We ran rev-vdW-DF2 on AsSe (space group #14) (at 4 GPa) and found that its mh* (harmonic average over directions) is 0.526 m_e.